Calculated properties

SrPtCuGa<sub>2</sub> in #129, under biaxial strain of +0.5% in the (001) plane; r2SCAN; mean atomic volume: 19.4 Å³ per atom